We ran PBEsol+D3(BJ) on an atomically thin sheet of In2SeS (Cm) (3 layers) (remark: doubtful) and found that its electron affinity is 3.81 eV. We ran r2SCAN on Ga_{Si} (site 4 of 4) in MoSi4C5 (P3m1) (1 in 16) and found that its substitution energy is 1.09 eV. When a neutral Cd interstitial in zinc-blende CdSe (F-43m) (32-atom cell, Se-rich) is calculated with PBEsol, the formation energy is 3.18 eV. When BaMg14Ga intermetallic (Amm2) is calculated with r2SCAN, the density of states within about 0.4 eV of the Fermi level is 0.451 states/eV per atom. We ran PBEsol on AuCu2Sn3 intermetallic (C2/m) and found that its shortest distance between two atoms is 2.588 Å. When SnGeSi4O12 (C2) is calculated with rigid-ion Morse (force field), the elastic Debye temperature is 353.9 K. When Va_{Si}^× in SiC (I-4m2) (under +1% of biaxial strain in the (001) plane, 32-atom cell) is calculated with RPBE, the net spin moment of the cell is 2 μB and the largest spin moment on one atom is 0.139 μB. When Va_{Al}^× in ScAl2N3 (scandium aluminum nitride) (Immm) (30-atom cell, from the pure elements) is calculated with LAK (remark: doubtful: it includes the strain energy of another functional's geometry), the formation energy is 7.59 eV.